Computed values

DFT (r2SCAN) run on Ga₁₉Sb₁₅P₄ in R3, no. 146 finished: volume = 26.8 Å³ per atom
DFT (r2SCAN) run on TaMnCo₄ in P3m1, no. 156 finished: formation energy = -0.10 eV per atom
DFT (r2SCAN) run on La2YGa3Al2O12 in I41/acd, (101) surface (remark: may be polar) finished: surface energy = 1.72 J/m²
r2SCAN+rVV10 run on SrAg₄Sb₂ in R3̄m, no. 166 finished: bulk modulus = 62 GPa
r2SCAN+rVV10 run on CuAu-I InAlAs₂, (112)-oriented surface finished: ionization energy = 5.41 eV
DFT (r2SCAN) run on Zr₈Al₄C₁₁ in P6₃/mmc, no. 194 finished: volume = 12.4 Å³ per atom
r2SCAN+U run on Mg₄NiO₅ in P3̄m1, no. 164 finished: shear modulus = 129 GPa, Young's modulus = 310 GPa
r2SCAN+rVV10 run on Li₃PbBi₃ZnCl₁₆ in P2, no. 3 finished: density = 4.30 g/cm³, energy above competing phases = 26 meV/atom, cohesive energy = 3.06 eV/atom
DFT (r2SCAN) run on Li₂Ca₆Sc₄O₁₁ in R3m, no. 160, wavelength: 555, thickness: 200 finished: least plasma energy over polarisations = 0.01 eV, ratio of the second-greatest to the greatest of the three principal plasma energies = 1, width of the clear window above the lowest plasmon = 0.00 eV, reflectance at 555 nm = 6 %, plasmonic quality −ε1/ε2 at 555 nm = 0.00, lightness L* = 34
r2SCANh run on Zn10Ge4Si5P16Te4 in I-4 finished: formation energy = -0.34 eV per atom
hybrid DFT (HSE06) run on ZnGa₄P₄S in R3m, no. 160 finished: calculated band gap = 2.05 eV
hybrid DFT (HSE06) run on KNaSb₂O₆ in R3̄, no. 148 finished: calculated band gap = 3.98 eV